Relaxed structures from a DFT study of these cases:
- tetrakis(dimethylamido)hafnium adsorbed on a full inhibitor layer of butanethiol (bound by BuSH → C4H9S* + ½ H2; 5.9 per nm²) on bare Cu(100)
- the reaction [C4H9S]* + Hf(NMe2)4 → NMe2* + [C4H9S]Hf(NMe2)3* (Hf(NMe2)4 = tetrakis(dimethylamido)hafnium) at a full inhibitor layer of butanethiol (bound by BuSH → C4H9S* + ½ H2; 5.9 per nm²) on bare Cu(100)
- the reaction Hf(NMe2)4 → Hf(NMe2)3* + NMe2* (Hf(NMe2)4 = tetrakis(dimethylamido)hafnium) at a full inhibitor layer of butanethiol (bound by BuSH → C4H9S* + ½ H2; 5.9 per nm²) on bare Cu(100)
- the reaction Hf(NMe2)4 → C8H23HfN4* + H* (by C-H scission; Hf(NMe2)4 = tetrakis(dimethylamido)hafnium) at a full inhibitor layer of butanethiol (bound by BuSH → C4H9S* + ½ H2; 5.9 per nm²) on bare Cu(100)
- tetrakis(dimethylamido)hafnium adsorbed on a full inhibitor layer of butanethiol (bound by BuSH → C4H9S* + ½ H2; 5.9 per nm²), less one molecule per cell, on bare Cu(100)
- the reaction Hf(NMe2)4 → C8H23HfN4* + H* (by C-H scission; Hf(NMe2)4 = tetrakis(dimethylamido)hafnium) at a full inhibitor layer of butanethiol (bound by BuSH → C4H9S* + ½ H2; 5.9 per nm²), less one molecule per cell, on bare Cu(100)
- the reaction [C4H9S]* + Hf(NMe2)4 → NMe2* + [C4H9S]Hf(NMe2)3 (Hf(NMe2)4 = tetrakis(dimethylamido)hafnium) at a full inhibitor layer of butanethiol (bound by BuSH → C4H9S* + ½ H2; 5.9 per nm²), less one molecule per cell, on bare Cu(100)
- the reaction Hf(NMe2)4 → Hf(NMe2)3* + NMe2* (Hf(NMe2)4 = tetrakis(dimethylamido)hafnium) at a full inhibitor layer of butanethiol (bound by BuSH → C4H9S* + ½ H2; 5.9 per nm²), less one molecule per cell, on bare Cu(100)

They can include metastable forms and reference structures, such as a clean host or a free molecule. Learned potentials proposed many of the starting structures, and made any amorphous part.

A slab (C28Cu64H69HfN4S5), relaxed in r2SCAN+rVV10 with the first 32 atoms held:
171
Lattice="10.07 0 0 0 10.07 0 0 0 32.5" pbc="T T F"
Cu 1.259 1.259 6
Cu 3.776 1.259 6
Cu 6.294 1.259 6
Cu 8.811 1.259 6
Cu 1.259 3.776 6
Cu 3.776 3.776 6
Cu 6.294 3.776 6
Cu 8.811 3.776 6
Cu 1.259 6.294 6
Cu 3.776 6.294 6
Cu 6.294 6.294 6
Cu 8.811 6.294 6
Cu 1.259 8.811 6
Cu 3.776 8.811 6
Cu 6.294 8.811 6
Cu 8.811 8.811 6
Cu 0 0 7.78
Cu 2.518 0 7.78
Cu 5.035 0 7.78
Cu 7.552 0 7.78
Cu 0 2.518 7.78
Cu 2.518 2.518 7.78
Cu 5.035 2.518 7.78
Cu 7.552 2.518 7.78
Cu 0 5.035 7.78
Cu 2.518 5.035 7.78
Cu 5.035 5.035 7.78
Cu 7.552 5.035 7.78
Cu 0 7.552 7.78
Cu 2.518 7.552 7.78
Cu 5.035 7.552 7.78
Cu 7.552 7.552 7.78
Cu 1.235 1.238 9.547
Cu 3.776 1.247 9.546
Cu 1.248 3.785 9.546
Cu 6.306 3.77 9.548
Cu 6.302 6.312 9.541
Cu 6.3 1.251 9.553
Cu 8.8 1.255 9.581
Cu 3.777 3.78 9.577
Cu 8.826 3.77 9.632
Cu 1.258 6.305 9.556
Cu 3.782 6.309 9.561
Cu 8.83 6.307 9.586
Cu 1.257 8.808 9.582
Cu 3.772 8.823 9.639
Cu 6.305 8.814 9.603
Cu 8.791 8.791 9.579
Cu 10.065 0.009 11.321
Cu 2.529 2.543 11.277
Cu 4.948 2.582 11.332
Cu 2.596 4.96 11.344
Cu 5.007 4.995 11.315
Cu 7.598 5.006 11.338
Cu 7.518 0.03 11.437
Cu 10.061 2.533 11.404
Cu 7.598 2.569 11.378
Cu 10.059 4.988 11.384
Cu 0.041 7.531 11.434
Cu 7.536 7.517 11.413
Cu 2.577 7.606 11.385
Cu 5.005 7.596 11.392
Cu 2.528 10.066 11.418
Cu 4.981 10.052 11.384
S 6.178 1.402 12.761
S 6.234 6.131 12.788
S 1.419 6.208 12.767
S 8.867 8.861 12.818
S 1.451 1.457 12.908
H 7.567 3.86 14.141
H 3.21 2.327 14.302
H 8.57 5.262 14.405
C 2.141 2.176 14.481
H 0.414 9.259 14.5
C 9.393 9.292 14.521
C 6.119 1.3 14.605
H 1.667 3.156 14.585
C 6.464 5.652 14.559
C 1.487 6.283 14.609
H 5.991 9.234 14.568
H 9.107 0.268 14.663
H 4.445 10.031 14.7
C 7.667 4.756 14.766
H 3.136 4.919 14.758
H 5.541 5.154 14.861
H 3.589 6.606 14.92
H 1.234 7.309 14.885
H 7.152 1.38 14.954
H 5.569 2.177 14.96
H 0.688 5.625 14.962
C 5.481 0.003 15.058
H 6.558 6.584 15.122
C 2.823 5.873 15.196
H 9.046 7.357 15.398
H 2.326 0.31 15.528
C 8.821 8.408 15.608
H 7.73 8.495 15.619
C 1.886 1.302 15.693
H 0.81 1.147 15.813
H 8.886 2.511 15.871
H 9.931 3.881 16.22
C 7.813 4.361 16.232
C 8.978 3.413 16.483
H 6.881 3.894 16.567
H 5.547 7.754 16.624
C 5.529 9.914 16.574
C 2.703 5.735 16.713
H 3.934 8.453 16.674
H 3.513 2.11 16.845
H 7.933 5.265 16.844
H 4.231 4.216 16.935
H 1.849 5.082 16.928
H 6.566 10.015 16.92
H 4.979 0.662 17.047
C 2.445 1.904 16.976
C 4.96 8.581 17.03
H 0.397 8.668 16.974
C 9.378 8.803 16.971
H 9.212 9.878 17.119
H 1.97 2.874 17.154
H 2.449 6.706 17.156
H 4.797 5.843 17.301
C 3.944 5.169 17.387
H 9.029 3.115 17.534
H 2.723 0.034 18.041
H 6.309 2.389 18.014
H 8.979 6.96 18.046
C 8.75 8.027 18.117
H 7.663 8.135 18.108
H 4.954 8.486 18.119
C 2.238 1.002 18.186
H 1.173 0.814 18.353
H 3.763 4.989 18.45
H 8.34 1.043 18.696
H 1.147 4.244 18.845
H 2.646 1.449 19.095
C 6.119 2.547 19.087
H 9.111 8.375 19.088
H 5.616 3.51 19.2
H 6.996 5.811 19.307
H 5.417 1.758 19.404
H 0.454 2.833 19.649
C 8.012 1.236 19.73
C 0.844 3.84 19.823
H 0.702 6.486 19.752
N 7.341 2.512 19.857
H 7.356 0.4 20.022
H 5.402 6.182 19.976
C 6.482 6.215 20.19
H 6.772 7.273 20.275
H 8.899 1.19 20.373
H 1.759 3.74 20.43
N 9.93 4.68 20.468
C 0.376 6.013 20.691
Hf 8.127 3.941 21.089
H 9.683 6.655 21.14
N 6.82 5.461 21.38
H 1.249 6.002 21.364
H 5.058 5.915 22.455
H 6.892 1.676 22.643
C 6.153 5.964 22.558
H 6.411 7.017 22.753
N 8.461 3.051 22.885
C 7.676 1.93 23.361
H 0.043 4.227 23.42
H 6.437 5.378 23.433
H 8.298 1.033 23.509
C 9.531 3.385 23.8
H 0.15 2.539 23.946
H 7.193 2.152 24.324
H 9.143 3.661 24.792

A slab (C28Cu64H69HfN4S5), relaxed in r2SCAN+rVV10 with the first 32 atoms held:
171
Lattice="10.07 0 0 0 10.07 0 0 0 32.5" pbc="T T F"
Cu 1.259 1.259 6
Cu 3.776 1.259 6
Cu 6.294 1.259 6
Cu 8.811 1.259 6
Cu 1.259 3.776 6
Cu 3.776 3.776 6
Cu 6.294 3.776 6
Cu 8.811 3.776 6
Cu 1.259 6.294 6
Cu 3.776 6.294 6
Cu 6.294 6.294 6
Cu 8.811 6.294 6
Cu 1.259 8.811 6
Cu 3.776 8.811 6
Cu 6.294 8.811 6
Cu 8.811 8.811 6
Cu 0 0 7.78
Cu 2.518 0 7.78
Cu 5.035 0 7.78
Cu 7.552 0 7.78
Cu 0 2.518 7.78
Cu 2.518 2.518 7.78
Cu 5.035 2.518 7.78
Cu 7.552 2.518 7.78
Cu 0 5.035 7.78
Cu 2.518 5.035 7.78
Cu 5.035 5.035 7.78
Cu 7.552 5.035 7.78
Cu 0 7.552 7.78
Cu 2.518 7.552 7.78
Cu 5.035 7.552 7.78
Cu 7.552 7.552 7.78
Cu 3.773 1.25 9.548
Cu 1.25 3.778 9.549
Cu 6.302 6.316 9.545
Cu 1.241 1.24 9.55
Cu 6.303 1.255 9.552
Cu 8.802 1.255 9.583
Cu 3.774 3.775 9.583
Cu 6.304 3.77 9.55
Cu 8.825 3.77 9.631
Cu 1.256 6.302 9.55
Cu 3.78 6.306 9.559
Cu 8.823 6.307 9.585
Cu 1.259 8.808 9.582
Cu 3.773 8.823 9.637
Cu 6.307 8.812 9.6
Cu 8.793 8.793 9.576
Cu 0.009 0.017 11.324
Cu 2.53 2.537 11.305
Cu 4.95 2.58 11.338
Cu 2.59 4.958 11.34
Cu 5.003 4.997 11.316
Cu 7.588 5.009 11.339
Cu 7.516 0.034 11.433
Cu 10.064 2.53 11.409
Cu 7.602 2.573 11.38
Cu 10.048 4.982 11.378
Cu 0.04 7.528 11.418
Cu 7.532 7.519 11.429
Cu 2.575 7.598 11.381
Cu 5.003 7.596 11.388
Cu 2.536 10.061 11.42
Cu 4.989 10.057 11.369
S 1.392 6.195 12.749
S 6.174 1.394 12.77
S 6.223 6.12 12.806
S 8.87 8.863 12.787
S 1.438 1.442 12.931
H 7.579 3.816 14.117
H 3.11 2.32 14.425
H 8.524 5.248 14.432
H 5.594 9.15 14.386
H 4.158 0.06 14.473
C 2.036 2.148 14.549
C 9.263 9.243 14.537
C 5.986 1.176 14.597
H 1.543 3.118 14.639
H 3.085 4.779 14.594
C 6.399 5.549 14.557
C 1.472 6.186 14.589
H 0.27 9.1 14.638
H 9.062 0.241 14.65
C 7.635 4.7 14.766
H 5.493 4.983 14.775
H 3.585 6.438 14.83
H 0.663 5.532 14.926
H 1.25 7.202 14.92
C 5.159 10.015 14.904
H 6.994 1.098 15.013
H 5.526 2.09 14.985
C 2.815 5.71 15.104
H 6.413 6.443 15.185
H 7.396 8.565 15.299
H 8.663 7.354 15.365
C 8.456 8.42 15.519
H 2.213 0.283 15.598
C 1.746 1.263 15.747
H 0.67 1.085 15.823
H 8.838 2.435 15.772
H 9.894 3.782 16.177
C 7.781 4.268 16.223
H 4.835 7.605 16.29
H 3.315 8.485 16.278
C 8.942 3.306 16.426
C 5.074 9.746 16.402
H 6.851 3.793 16.552
H 4.324 3.978 16.61
C 2.765 5.479 16.612
C 4.318 8.467 16.714
H 1.915 4.82 16.821
H 6.084 9.682 16.819
H 4.599 0.526 16.9
H 7.911 5.15 16.863
H 0.839 8.538 16.924
H 3.304 2.117 16.962
C 8.747 8.798 16.973
C 2.24 1.878 17.053
H 2.542 6.419 17.128
H 8.771 9.892 17.062
H 1.731 2.832 17.212
C 4.03 4.859 17.186
H 4.871 5.554 17.167
H 10.016 7.108 17.448
H 8.998 2.958 17.461
C 10.044 8.201 17.502
H 7.918 8.464 17.603
H 6.82 1.666 17.747
H 4.216 8.302 17.79
H 2.521 0.022 18.147
H 3.885 4.544 18.223
C 2.017 0.984 18.264
H 0.953 0.779 18.405
H 6.269 6.88 18.389
H 5.637 2.776 18.464
H 0.151 8.483 18.542
C 6.35 1.981 18.691
H 7.937 6.549 18.884
H 1.138 4.763 18.985
H 5.789 1.112 19.071
H 8.838 1.022 19.171
H 2.392 1.451 19.178
C 6.929 6.747 19.259
H 0.434 3.182 19.351
N 7.326 2.438 19.647
C 0.712 4.143 19.789
H 6.955 7.715 19.791
H 4.428 6.141 19.924
C 8.25 1.386 20.027
N 6.48 5.674 20.121
H 0.36 6.734 20.209
N 9.64 4.782 20.401
H 7.73 0.52 20.465
H 1.52 3.959 20.516
Hf 7.719 4.145 20.664
C 5.188 5.976 20.702
H 8.966 1.745 20.782
C 9.993 6.069 20.968
H 4.848 5.158 21.341
H 5.223 6.89 21.316
H 9.109 6.578 21.37
H 0.655 5.977 21.785
H 6.101 2.058 22.254
N 7.332 3.718 22.622
C 6.515 2.62 23.095
H 8.523 5.285 23.363
H 7.093 1.919 23.717
H 5.675 2.976 23.71
C 7.905 4.459 23.725
H 8.544 3.825 24.358
H 7.126 4.888 24.373

A slab (C28Cu64H69HfN4S5), relaxed in r2SCAN+rVV10 with the first 32 atoms held:
171
Lattice="10.07 0 0 0 10.07 0 0 0 32.5" pbc="T T F"
Cu 1.259 1.259 6
Cu 3.776 1.259 6
Cu 6.294 1.259 6
Cu 8.811 1.259 6
Cu 1.259 3.776 6
Cu 3.776 3.776 6
Cu 6.294 3.776 6
Cu 8.811 3.776 6
Cu 1.259 6.294 6
Cu 3.776 6.294 6
Cu 6.294 6.294 6
Cu 8.811 6.294 6
Cu 1.259 8.811 6
Cu 3.776 8.811 6
Cu 6.294 8.811 6
Cu 8.811 8.811 6
Cu 0 0 7.78
Cu 2.518 0 7.78
Cu 5.035 0 7.78
Cu 7.552 0 7.78
Cu 0 2.518 7.78
Cu 2.518 2.518 7.78
Cu 5.035 2.518 7.78
Cu 7.552 2.518 7.78
Cu 0 5.035 7.78
Cu 2.518 5.035 7.78
Cu 5.035 5.035 7.78
Cu 7.552 5.035 7.78
Cu 0 7.552 7.78
Cu 2.518 7.552 7.78
Cu 5.035 7.552 7.78
Cu 7.552 7.552 7.78
Cu 1.255 3.785 9.545
Cu 6.308 6.285 9.546
Cu 8.816 1.245 9.592
Cu 1.229 1.253 9.566
Cu 3.788 1.264 9.552
Cu 6.316 1.255 9.565
Cu 8.798 3.747 9.554
Cu 3.773 3.8 9.592
Cu 6.297 3.779 9.569
Cu 1.227 6.289 9.58
Cu 3.787 6.302 9.552
Cu 8.825 6.305 9.588
Cu 1.251 8.815 9.569
Cu 3.777 8.833 9.619
Cu 6.32 8.823 9.594
Cu 8.799 8.789 9.585
Cu 2.537 2.599 11.278
Cu 4.981 2.579 11.336
Cu 4.971 4.998 11.349
Cu 10.034 4.957 11.324
Cu 2.551 7.606 11.307
Cu 5.011 7.597 11.347
Cu 0.007 10.057 11.334
Cu 2.536 0.007 11.395
Cu 0.015 2.525 11.442
Cu 7.616 2.549 11.401
Cu 2.514 5.027 11.382
Cu 7.602 4.983 11.394
Cu 7.571 7.521 11.376
Cu 4.99 10.038 11.378
Cu 7.558 0.007 11.46
Cu 0.075 7.468 11.489
H 8.841 3.794 12.103
S 6.25 6.236 12.75
S 6.204 1.35 12.77
S 1.609 1.451 12.944
S 8.95 8.838 12.895
S 1.714 6.356 13.031
H 3.865 6.934 13.953
H 3.628 1.97 14.139
H 2.681 8.21 14.22
C 2.841 7.129 14.283
C 2.573 2.081 14.404
H 0.677 9.301 14.377
H 2.348 3.149 14.486
C 6.629 6.333 14.55
C 9.669 9.274 14.541
C 6.466 1.443 14.594
H 7.718 6.379 14.609
H 7.522 1.696 14.72
H 9.346 0.228 14.753
H 6.581 9.388 14.848
H 5.866 2.284 14.949
H 6.509 4.241 14.908
H 6.217 7.282 14.902
H 4.995 5.082 15.165
H 5.027 0.004 15.294
C 6.11 0.173 15.343
C 6.078 5.158 15.322
H 9.604 7.305 15.388
H 2.393 0.255 15.511
C 2.22 1.326 15.67
C 2.602 6.623 15.69
C 9.308 8.325 15.662
H 2.856 5.557 15.753
H 8.225 8.303 15.812
H 1.148 1.436 15.866
H 1.539 6.695 15.939
H 0.652 4.345 16.107
H 8.513 3.402 16.202
H 4.485 7.346 16.399
H 3.183 8.486 16.569
H 4.076 1.617 16.718
C 3.432 7.425 16.681
C 6.581 0.285 16.794
H 7.675 0.282 16.805
H 9.399 1.986 16.789
C 6.385 5.242 16.816
H 1.005 8.673 16.843
C 3.009 1.794 16.886
H 2.883 2.878 16.993
H 7.47 5.213 16.973
C 9.99 8.717 16.97
C 8.874 2.895 17.105
H 5.887 3.163 17.097
H 6.28 1.261 17.188
C 0.617 4.41 17.19
H 6.054 6.207 17.211
H 9.765 9.764 17.205
H 6.308 8.283 17.378
C 5.703 4.12 17.584
H 4.619 4.258 17.597
H 8.002 2.605 17.691
H 1.331 5.023 17.72
C 6.048 9.284 17.729
H 4.962 9.341 17.796
N 9.741 3.761 17.888
H 9.771 6.771 17.885
H 2.611 0.018 18.081
C 3.249 7.001 18.13
C 9.558 7.82 18.12
C 2.561 1.108 18.17
H 3.539 5.957 18.264
H 8.482 7.91 18.29
H 1.522 1.366 18.405
H 2.204 7.096 18.439
H 6.059 4.047 18.614
H 6.454 9.398 18.738
H 3.858 7.601 18.812
H 3.183 1.396 19.021
H 10.068 8.071 19.055
H 8.856 0.133 19.337
H 7.724 1.474 19.556
H 6.514 5.943 19.751
H 8.251 6.248 19.753
H 2.142 3.242 19.956
Hf 9.502 3.672 19.989
H 2.915 4.824 20.031
C 8.5 0.881 20.057
C 7.437 5.802 20.334
N 9.576 1.725 20.546
H 0.962 0.191 20.617
C 2.231 4.152 20.566
N 7.706 4.402 20.602
H 5.681 3.83 20.831
N 0.929 4.762 20.772
H 8.006 0.343 20.88
H 1.634 6.741 20.961
C 0.501 0.957 21.26
H 7.334 6.381 21.263
C 6.645 3.783 21.363
H 2.71 3.867 21.514
C 1.004 6.012 21.491
H 1.297 1.604 21.633
H 6.872 2.735 21.561
H 0.009 6.445 21.608
H 0.06 0.437 22.123
H 6.501 4.285 22.331
H 1.433 5.876 22.494

A slab (C28Cu64H69HfN4S5), relaxed in r2SCAN+rVV10 with the first 32 atoms held:
171
Lattice="10.07 0 0 0 10.07 0 0 0 32.5" pbc="T T F"
Cu 1.259 1.259 6
Cu 3.776 1.259 6
Cu 6.294 1.259 6
Cu 8.811 1.259 6
Cu 1.259 3.776 6
Cu 3.776 3.776 6
Cu 6.294 3.776 6
Cu 8.811 3.776 6
Cu 1.259 6.294 6
Cu 3.776 6.294 6
Cu 6.294 6.294 6
Cu 8.811 6.294 6
Cu 1.259 8.811 6
Cu 3.776 8.811 6
Cu 6.294 8.811 6
Cu 8.811 8.811 6
Cu 0 0 7.78
Cu 2.518 0 7.78
Cu 5.035 0 7.78
Cu 7.552 0 7.78
Cu 0 2.518 7.78
Cu 2.518 2.518 7.78
Cu 5.035 2.518 7.78
Cu 7.552 2.518 7.78
Cu 0 5.035 7.78
Cu 2.518 5.035 7.78
Cu 5.035 5.035 7.78
Cu 7.552 5.035 7.78
Cu 0 7.552 7.78
Cu 2.518 7.552 7.78
Cu 5.035 7.552 7.78
Cu 7.552 7.552 7.78
Cu 1.253 3.785 9.544
Cu 6.309 6.285 9.548
Cu 8.814 1.245 9.594
Cu 1.226 1.251 9.567
Cu 3.789 1.263 9.552
Cu 6.317 1.256 9.568
Cu 8.797 3.747 9.555
Cu 3.774 3.799 9.591
Cu 6.298 3.779 9.571
Cu 1.225 6.29 9.579
Cu 3.789 6.302 9.553
Cu 8.824 6.306 9.592
Cu 1.249 8.815 9.57
Cu 3.778 8.832 9.621
Cu 6.321 8.823 9.597
Cu 8.799 8.788 9.588
Cu 2.536 2.596 11.273
Cu 4.981 2.579 11.336
Cu 4.974 4.997 11.349
Cu 10.033 4.958 11.325
Cu 2.55 7.602 11.304
Cu 0.005 10.057 11.336
Cu 2.536 0.005 11.396
Cu 0.014 2.526 11.447
Cu 7.617 2.55 11.407
Cu 2.517 5.025 11.379
Cu 7.602 4.982 11.399
Cu 7.571 7.519 11.381
Cu 5.012 7.598 11.35
Cu 4.992 10.038 11.379
Cu 7.558 0.008 11.467
Cu 0.075 7.469 11.498
H 8.834 3.785 12.113
S 6.2 1.351 12.778
S 6.248 6.235 12.758
S 1.607 1.453 12.942
S 8.948 8.842 12.902
S 1.701 6.347 13.023
H 3.846 6.94 13.948
H 3.618 2.045 14.122
H 2.65 8.205 14.222
C 2.82 7.125 14.279
C 2.562 2.097 14.402
H 0.668 9.337 14.383
H 2.286 3.151 14.509
C 9.661 9.293 14.547
C 6.452 1.44 14.604
C 6.632 6.329 14.558
H 7.721 6.38 14.614
H 7.507 1.699 14.735
H 9.322 0.242 14.756
H 6.578 9.383 14.842
H 6.519 4.235 14.915
H 6.216 7.276 14.913
H 5.845 2.275 14.96
H 5.004 5.073 15.185
C 6.102 0.163 15.343
C 6.089 5.15 15.333
H 5.02 10.06 15.292
H 9.614 7.324 15.394
H 2.498 0.246 15.48
C 2.262 1.302 15.656
H 2.828 5.537 15.73
C 2.586 6.606 15.681
C 9.313 8.342 15.67
H 8.23 8.312 15.825
H 1.186 1.343 15.859
H 1.527 6.691 15.941
H 0.614 4.388 16.1
H 8.484 3.391 16.209
H 4.486 7.29 16.382
H 3.204 8.451 16.571
H 4.099 1.679 16.708
H 9.499 2.017 16.676
C 3.437 7.385 16.672
C 6.57 0.262 16.796
H 7.665 0.268 16.81
C 6.408 5.236 16.825
H 1.013 8.695 16.843
C 3.024 1.8 16.877
H 2.843 2.876 16.993
H 7.495 5.223 16.971
C 9.998 8.739 16.975
C 8.911 2.856 17.067
H 5.981 3.146 17.138
H 6.259 1.231 17.202
C 0.58 4.439 17.184
H 6.066 6.196 17.224
H 9.773 9.787 17.208
H 6.31 8.25 17.349
C 5.75 4.105 17.601
H 4.662 4.204 17.59
H 8.089 2.452 17.656
H 1.283 5.06 17.72
C 6.042 9.244 17.714
H 4.955 9.293 17.778
N 9.739 3.737 17.876
H 9.774 6.796 17.895
C 3.257 6.953 18.119
C 9.57 7.846 18.129
H 2.696 10.066 18.052
C 2.609 1.081 18.155
H 3.502 5.895 18.236
H 8.496 7.942 18.306
H 1.564 1.3 18.4
H 2.223 7.092 18.447
H 6.087 4.065 18.639
H 6.443 9.346 18.726
H 3.902 7.518 18.798
H 3.228 1.379 19.006
H 0.017 8.096 19.06
H 8.689 0.135 19.319
H 7.627 1.516 19.63
H 8.292 6.2 19.689
H 6.548 5.942 19.755
H 2.156 3.178 19.923
Hf 9.49 3.624 19.976
H 2.928 4.76 20.009
C 8.405 0.881 20.073
C 7.486 5.8 20.314
H 0.864 0.081 20.53
N 9.539 1.673 20.516
C 2.243 4.083 20.537
N 7.732 4.408 20.634
N 0.941 4.691 20.745
H 7.936 0.347 20.914
H 5.709 3.853 20.93
H 1.643 6.67 20.945
C 0.461 0.866 21.189
H 7.428 6.421 21.221
C 6.683 3.84 21.447
H 1.297 1.483 21.523
H 2.72 3.794 21.486
C 1.016 5.937 21.472
H 0.02 6.367 21.595
H 6.914 2.805 21.707
H 0.038 0.367 22.072
H 6.555 4.401 22.385
H 1.449 5.795 22.473

A slab (C28Cu64H69HfN4S5, net moment 1 μB), relaxed in r2SCAN+rVV10 with the first 32 atoms held:
171
Lattice="10.07 0 0 0 10.07 0 0 0 32.5" pbc="T T F"
Cu 1.259 1.259 6
Cu 3.776 1.259 6
Cu 6.294 1.259 6
Cu 8.811 1.259 6
Cu 1.259 3.776 6
Cu 3.776 3.776 6
Cu 6.294 3.776 6
Cu 8.811 3.776 6
Cu 1.259 6.294 6
Cu 3.776 6.294 6
Cu 6.294 6.294 6
Cu 8.811 6.294 6
Cu 1.259 8.811 6
Cu 3.776 8.811 6
Cu 6.294 8.811 6
Cu 8.811 8.811 6
Cu 0 0 7.78
Cu 2.518 0 7.78
Cu 5.035 0 7.78
Cu 7.552 0 7.78
Cu 0 2.518 7.78
Cu 2.518 2.518 7.78
Cu 5.035 2.518 7.78
Cu 7.552 2.518 7.78
Cu 0 5.035 7.78
Cu 2.518 5.035 7.78
Cu 5.035 5.035 7.78
Cu 7.552 5.035 7.78
Cu 0 7.552 7.78
Cu 2.518 7.552 7.78
Cu 5.035 7.552 7.78
Cu 7.552 7.552 7.78
Cu 1.252 3.786 9.543
Cu 6.309 6.286 9.547
Cu 8.813 1.245 9.591
Cu 1.227 1.253 9.564
Cu 3.788 1.263 9.551
Cu 6.316 1.255 9.566
Cu 8.798 3.749 9.557
Cu 3.774 3.799 9.591
Cu 6.297 3.778 9.568
Cu 1.227 6.29 9.576
Cu 3.789 6.301 9.551
Cu 8.825 6.306 9.591
Cu 1.249 8.815 9.568
Cu 3.779 8.833 9.619
Cu 6.32 8.822 9.595
Cu 8.799 8.788 9.587
Cu 2.536 2.596 11.274
Cu 4.979 2.578 11.336
Cu 10.037 4.961 11.328
Cu 2.553 7.603 11.3
Cu 0.007 10.061 11.334
Cu 2.537 0.004 11.395
Cu 0.011 2.526 11.442
Cu 7.613 2.552 11.405
Cu 2.52 5.024 11.376
Cu 4.973 4.995 11.351
Cu 7.601 4.985 11.394
Cu 7.569 7.52 11.384
Cu 5.011 7.596 11.351
Cu 4.991 10.038 11.379
Cu 7.556 0.01 11.462
Cu 0.077 7.471 11.496
H 8.831 3.775 12.098
S 6.197 1.352 12.773
S 6.245 6.231 12.755
S 1.6 1.451 12.933
S 8.942 8.843 12.887
S 1.69 6.348 13.007
H 3.82 6.956 13.948
H 3.599 2.024 14.137
H 2.61 8.205 14.225
C 2.792 7.128 14.278
C 2.541 2.081 14.408
H 0.642 9.343 14.385
H 2.27 3.135 14.516
C 9.634 9.291 14.541
C 6.435 1.436 14.6
C 6.612 6.315 14.559
H 7.7 6.358 14.625
H 7.486 1.703 14.741
H 9.285 0.236 14.752
H 6.571 9.378 14.833
H 6.482 4.221 14.908
H 6.201 7.264 14.912
H 5.819 2.265 14.954
H 4.97 5.07 15.167
C 6.088 0.154 15.333
C 6.054 5.139 15.325
H 5.007 10.046 15.276
H 9.592 7.315 15.374
H 2.446 0.224 15.474
C 2.223 1.282 15.656
H 2.81 5.533 15.724
C 2.56 6.601 15.677
C 9.288 8.33 15.656
H 8.206 8.297 15.81
H 1.148 1.339 15.855
H 1.501 6.675 15.938
H 0.627 4.376 16.13
H 8.513 3.414 16.159
H 4.456 7.29 16.381
H 3.173 8.451 16.56
H 4.061 1.619 16.72
H 9.433 1.996 16.688
C 3.406 7.386 16.668
C 6.548 0.255 16.789
H 7.642 0.265 16.809
C 6.361 5.216 16.82
H 0.986 8.677 16.832
C 2.988 1.762 16.883
H 2.827 2.84 16.999
C 8.872 2.87 17.043
H 7.445 5.186 16.978
C 9.971 8.721 16.963
H 5.891 3.133 17.116
H 6.234 1.222 17.192
C 0.583 4.414 17.213
H 6.028 6.18 17.218
H 9.746 9.768 17.2
H 6.284 8.242 17.34
H 7.998 2.511 17.586
C 5.679 4.094 17.586
H 4.593 4.214 17.575
C 6.018 9.236 17.704
H 1.285 5.019 17.768
H 4.931 9.288 17.768
N 9.689 3.724 17.89
H 9.742 6.774 17.875
C 3.223 6.963 18.117
C 9.541 7.824 18.113
H 2.618 10.034 18.057
C 2.55 1.051 18.158
H 3.472 5.908 18.245
H 8.468 7.924 18.293
H 1.509 1.293 18.396
H 2.188 7.1 18.44
H 6.016 4.039 18.623
H 6.419 9.337 18.716
H 3.864 7.536 18.793
H 3.169 1.339 19.012
H 10.06 8.068 19.045
H 8.708 0.11 19.304
H 7.626 1.488 19.556
H 6.482 5.912 19.725
H 8.225 6.186 19.663
H 2.133 3.2 19.898
C 8.389 0.862 20.038
Hf 9.45 3.616 19.969
H 2.888 4.789 20.033
C 7.421 5.779 20.285
N 9.497 1.666 20.519
C 2.208 4.089 20.538
H 0.839 0.091 20.556
N 7.678 4.391 20.61
N 0.899 4.675 20.758
H 7.886 0.333 20.862
H 5.656 3.825 20.892
H 1.568 6.661 21.01
C 0.414 0.869 21.209
H 7.354 6.404 21.189
C 6.626 3.815 21.416
H 2.686 3.779 21.48
C 0.957 5.901 21.52
H 1.236 1.495 21.562
H 6.86 2.781 21.675
H 10.024 6.311 21.659
H 10.05 0.362 22.083
H 6.488 4.373 22.354
H 1.398 5.74 22.514
